Calculations on Zn4P2Se (space group I-4m2, tetragonal) (gap: HSE06, wavelength: 589, thickness: 500) with an independent-particle absorption spectrum (r2SCAN, shifted to HSE06's gap) yield a computed absorption onset offset E_onset − E_g of 0.18 eV, a polarization anisotropy of the absorption onset of 0.18 eV, an α(589 nm) of 3.39 per μm, a photovoltaic efficiency limit for an absorber thickness of 500 nm of 27.0 %, a refractive index n (λ = 589 nm) of 3.47 and a Δn(589 nm) of 0.175. Calculations on TlAu(CN)4 (space group C2/m, monoclinic) (gap: HSE06, wavelength: 589, thickness: 500) with an independent-particle absorption spectrum (r2SCAN, shifted to HSE06's gap) yield a computed absorption onset offset E_onset − E_g of 0.21 eV and a polarization anisotropy of the absorption onset of 0.73 eV. With r2SCAN+rVV10, we obtain for PdInGaTe4 (space group I-4, tetragonal) (gap: own, wavelength: 589, thickness: 500) a computed absorption onset offset E_onset − E_g of 0.27 eV, a computed Kane energy E_P of the lowest direct interband transition of 1.18 eV, a polarization anisotropy of the absorption onset of 0.10 eV, an α(589 nm) of 31.71 per μm and a photovoltaic efficiency limit for an absorber thickness of 500 nm of 26.4 %. Calculations on Rb4ZrTe3Se (space group Pnma, orthorhombic) (gap: HSE06, wavelength: 589, thickness: 500) with an independent-particle absorption spectrum (r2SCAN, shifted to HSE06's gap) yield a computed absorption onset offset E_onset − E_g of 0.02 eV, a refractive index n (λ = 589 nm) of 2.22 and a Δn(589 nm) of 0.080. Calculations on AsPSe3 (space group R3, rhombohedral) (gap: HSE06, wavelength: 589, thickness: 50) with an independent-particle absorption spectrum (r2SCAN, shifted to HSE06's gap) yield a computed absorption onset offset E_onset − E_g of 0.10 eV, a refractive index n (λ = 589 nm) of 5.27 and a Δn(589 nm) of 1.352. Calculations on SrSnSeS (space group Pmm2, orthorhombic) (gap: own, wavelength: 589, thickness: 500) with an independent-particle absorption spectrum (r2SCAN, shifted to r2SCAN+rVV10's gap) yield a computed absorption onset offset E_onset − E_g of 0.07 eV, a polarization anisotropy of the absorption onset of 0.44 eV, an α(589 nm) of 39.36 per μm, a photovoltaic efficiency limit for an absorber thickness of 500 nm of 10.8 %, a refractive index n (λ = 589 nm) of 3.38 and a Δn(589 nm) of 1.144. With an independent-particle absorption spectrum (PBE, shifted to HSE06's gap), we obtain for TmAg2AsS4 (space group P2) (gap: HSE06, wavelength: 589, thickness: 500) (remark: 4f levels left out) a computed absorption onset offset E_onset − E_g of 0.96 eV, a polarization anisotropy of the absorption onset of 0.04 eV, an α(589 nm) of 0.00 per μm, a photovoltaic efficiency limit for an absorber thickness of 500 nm of 8.6 %, a refractive index n (λ = 589 nm) of 3.71 and a Δn(589 nm) of 0.998. Calculations on Cs3Ag3Sb2 (space group R-3m) (gap: HSE06, wavelength: 589, thickness: 500) with an independent-particle absorption spectrum (PBE, shifted to HSE06's gap) yield a computed absorption onset offset E_onset − E_g of 0.12 eV, a polarization anisotropy of the absorption onset of 0.03 eV, an α(589 nm) of 1.55 per μm and a photovoltaic efficiency limit for an absorber thickness of 500 nm of 19.8 %.